Calculated properties

1. RuIr₂Co₉ intermetallic (space group P6̄m2), Fe_Co center (site 5 of 5), dopant: Fe, 11.1%: DFT (LDA) electronic density of states near the Fermi level (within about 0.4 eV) 1.272 states/eV per atom, spin polarization P close to the Fermi level -5.49 %, total magnetization of the cell 11.43 μB, maximum atom-resolved spin moment 1.637 μB
2. Co3PtPd (space group R3m), (11-20) surface, 6.6 Å film: DFT (r2SCAN) electronic density of states near the Fermi level (within about 0.2 eV) 0.785 states/eV per atom, spin polarization P close to the Fermi level -62.84 %, maximum atom-resolved spin moment 2.203 μB
3. SrPtGa3 (space group Cmcm), (100) surface, 6.3 Å film: HSEsol calculated band-gap energy 0.00 eV
4. Ti2Co2NiSi4 (space group P-3m1), (11-20) surface, 5.7 Å film: hybrid DFT (HSE06) WF 4.33 eV
5. La5Pd2Al (space group Fmmm), Pb substituting for Al, 1 in 4: HSE12s electronic density of states near the Fermi level (within about 0.4 eV) 0.961 states/eV per atom
6. La2CdZnAs2O2 (space group P-4m2), neutral F interstitial, 32-atom cell, from the pure elements: DFT-PBEsol (remark: doubtful: the cell, or its vacuum, may be too small for this result) formation enthalpy -2.19 eV
7. ClEuF(100) slab (space group P4/nmm), t_film = 6.0 Å: DFT (r2SCAN) net spin moment 2.33 Bohr magnetons per atom
8. Cd₄MgS₃Se₂ (space group Cm), Pb_Cd center (site 4 of 4), 1 out of 16: DFT (r2SCAN) substitution energy E_sub 0.94 eV
9. chromium zinc carbide Cr₂ZnC (space group P6₃/mmc), neutral Va_Zn center, 32 atoms/cell: PBEsol+DMFT largest screened d-shell local moment in the paramagnetic phase 0.720 μB, largest instantaneous d-shell moment m_inst 2.120 μB
10. copper phosphide Cu₇P (space group Fm3̄m): DFT (r2SCAN) lattice constant a 7.185 Å
11. TiCl2 (space group R3m), sheet, 3 layers: TASK calculated lowest direct band-gap energy E_dir 1.160 eV
12. Zr₄TiZn intermetallic (space group Cmmm), neutral Ti_Zn center, 36 atoms/cell: hybrid DFT (HSE06) electronic density of states near the Fermi level (within about 0.4 eV) 0.935 states/eV per atom